Simulation summary

| crystal | space group | system | functional | remark | result | observed |
|---|---|---|---|---|---|---|
| Hg₂La | - | (112̄0) slab, thickness t ≈ 8 Å | DFT-LDA | - | work function 4.11 eV | - |
| CaMgYZn | F-43m | - | DFT-LDA | - | density of states within about 0.2 eV of the Fermi level 0.794 states/eV per atom; mean Fermi velocity 3.906 10⁵ m/s | - |
| GaIn₇Te₄Se₄ | Pm, no. 6 | Bi substituting for Te (site 1 of 4), site fraction 1/8 | PET-OMat-S (machine-learned potential) | doubtful: it includes the strain energy of another functional's geometry | substitution energy 1.45 eV | - |
| Mn5Ir | P-62m | Ni substituting for Mn (next to 2 Ir and 10 Mn), 1 in 30 | DFT (PBEsol) | - | density of states within about 0.4 eV of the Fermi level 1.199 states/eV per atom | - |
| La3GaAl4O12 | Cm | - | rMS-RPBEl | doubtful: it includes the strain energy of another functional's geometry | formation energy -2.88 eV/atom | - |
| SnPb₅Se₃Te₃ | Cm, no. 8 | neutral Sn on the Te site (site 1 of 3), 36-atom host supercell | DFT (PBEsol) | doubtful | net spin moment of the cell 0.097 μB; largest spin moment on one atom 0.018 μB | - |
| TlLaI | P3̄m1, no. 164 | atomically thin sheet, 1L nanosheet | r²SCAN+D3(BJ) | - | electron affinity 3.50 eV | - |
| Ga5P2AsSb2 | Imm2 | (010) surface, 8.1 Å film | HISS | - | theoretical band gap 1.42 eV | - |
| CoTi₆S₂ | P31m, no. 157 | neutral Ti vacancy defect (12-fold site), 27-atom host supercell | DFT-LDA | - | density of states within about 0.4 eV of the Fermi level 0.887 states/eV per atom | - |
| Al₄GaAu₃La₂ | C222, no. 21 | - | hybrid DFT (HSE06) | - | density of states within about 0.4 eV of the Fermi level 0.364 states/eV per atom | - |
| Sr2HgPd4Sb3 | P-4m2 | - | PET-OMAD-S (machine-learned potential) | - | volume 22.7 Å³/atom | - |
| Zn₃Pt₁₂V | P4/mmm, no. 123 | - | DFT (PBEsol) | - | density of states within about 0.4 eV of the Fermi level 0.751 states/eV per atom | - |
| Ta4Nb4HfTiC10 | P2/m | - | DFT (r2SCAN) | - | density of states within about 0.4 eV of the Fermi level 0.290 states/eV per atom; energy of mixing from Ta2Nb2TiC5 and Ta2Nb2HfC5 in the R-3m structure 3.095 meV/atom | - |
| Au₂InSb | P4/mmm, no. 123 | (110)-oriented surface, 5.6-Å-thick slab | DFT (PBEsol) | doubtful | density of states within about 0.2 eV of the Fermi level 0.425 states/eV per atom | - |
| rocksalt HfN | - | - | DFT (PBEsol) | - | bulk modulus 286 GPa | bulk modulus 306 GPa (rock salt, from single-crystal elastic constants) |
| Sn₂GeTe₄ | C2/m, no. 12 | - | DFT (PBEsol) | - | formation energy -0.15 eV/atom | - |
| Cd₇Se₅Te₂ | R3m, no. 160 | Li substituting for Cd (site 7 of 7), site fraction 1/21 | r²SCAN+D3(BJ)-ATM | - | substitution energy -0.14 eV | - |
| In3AlAs4 | Pm | Cd substituting for Al (site 1 of 2), 1 in 4 | TM | doubtful: it includes the strain energy of another functional's geometry | substitution energy 1.18 eV | - |
| palmierite-type V₂Sr₃O₈ | - | Ni substituting for vanadium, site fraction 1/4 | hybrid DFT (HSE06) | doubtful: the cell's symmetry or starting geometry may have kept it from a lower structure | theoretical gap between filled and empty levels 0.234 eV | - |
| AlRh₅Mg₂B₂ | P4/mbm, no. 127 | C substituting for B, site fraction 1/8 | DFT (PBEsol) | - | substitution energy 1.82 eV | - |
| AgPdPtMg | Pmmm, no. 47 | neutral Ag vacancy defect, 32-atom host supercell | HISS | - | density of states within about 0.4 eV of the Fermi level 0.266 states/eV per atom | - |
| Zr₆N₅ | C2/m, no. 12 | (110)-oriented surface, 9.3-Å-thick slab | TASK | - | density of states within about 0.2 eV of the Fermi level 0.390 states/eV per atom | - |
| Sr2Ag2In | C2/c | (010) surface, 9.1 Å film | hybrid DFT (HSE06) | doubtful: it includes the strain energy of another functional's geometry | surface energy 0.68 J/m2 | - |
| Au₃Ni₂Ti₃ | P6̄2m, no. 189 | Sc substituting for Ti, site fraction 1/9 | TASK | doubtful: the average over energy may be far from the value at the Fermi level itself, and can even change the other way | density of states within about 0.4 eV of the Fermi level 0.670 states/eV per atom | - |
| cuprite (Cu₂O) | - | (311)-oriented surface, 6.4-Å-thick slab | HISS | - | ionization potential 5.84 eV | Cu2O (Pn-3m): ionisation energy 5.4 eV |
| RbLi2F3 | Immm | - | SevenNet-l3i5 (machine-learned potential) | - | bulk modulus 42 GPa | - |
| LiNaB₁₂C₂ | Pm, no. 6 | - | MN15-L | - | hole mass (harmonic mean over directions) 0.433 m_e | - |
| Al₅W₂ | P4/mbm, no. 127 | - | optB86b-vdW | - | density of states within about 0.4 eV of the Fermi level 0.442 states/eV per atom | - |
| Zn₃MnTe₄ | P4̄2m, no. 111 | P substituting for Te, site fraction 1/16 | PBEsol+DMFT | - | largest lasting moment of a d shell in the paramagnet 4.729 μB; largest instantaneous moment of a d shell 4.760 μB | - |
| Ni2GaSi | P4/mmm | (110) surface, 5.9 Å film | WC | - | theoretical band gap 0.00 eV | - |
| SnAg₂Ba₅ | Fmmm, no. 69 | Pb substituting for Ag, site fraction 1/8 | DFT (r2SCAN) | - | lattice constant a 12.75 Å; lattice constant b 12.93 Å; lattice constant c 16.14 Å; mean distance from the doped site to its nearest neighbour 3.149 Å; change in volume per atom 1.122 % | - |
| cubic CaZrF6 | Fm-3m | (110) surface, 12.0 Å film | HSE03 | - | theoretical smallest direct gap 7.667 eV | - |